## CuPt-ordered Ga2AsSb (space group R3m), (11-20) surface, 6.3 Å film
GGA-PBE results
remark: doubtful: it includes the strain energy of another functional's geometry
surface energy γ: 0.5 J/m^2

## BaCuGaP2 (space group I-4m2), (100) surface, 4.0 Å film
GGA-PBE results
mean nearest-neighbour distance: 2.464 angstrom
film thickness t from the outermost nuclear positions: 5.100 angstrom
smallest interatomic separation: 2.265 angstrom

## (11$\bar{2}$0)-oriented Al1 As3 Ga2 surface (space group P3m1), 6.0 Å film
WC results
remark: doubtful: it includes the strain energy of another functional's geometry
surface energy γ: 0.8 J/m^2

## C1 Nb1, thin film exposing the (0001) face, about 9 Å thick, with Ta for the outermost Nb
GGA-PBE results
density of states N(E) averaged over approximately E$_F$ ± 0.2 eV: 0.382 states/eV per atom

## Al1 As1 Bi1 Ga1 (space group R3m)
GGA-PBE results
density of states N(E) averaged over approximately E$_F$ ± 0.2 eV: 0.094 states/eV per atom

## HfNb2TiO8 (space group Cmm2)
optB88-vdW+U results
magnetic moment per atom: 0.2 μ_B/atom

## (11$\bar{2}$0)-oriented B1 In1 N1 P1 surface (space group P3m1), 5.1 Å film
r²SCAN results
surface energy γ: 0.8 J/m^2

## zinc-blende BP (space group F$\bar{4}$3m)
GGA-PBEsol results
remark: doubtful: it includes the strain energy of another functional's geometry
ΔE$_f$: -0.4 eV per atom
experiment: formation enthalpy = -115.5 kJ/mol (cubic, 298 K)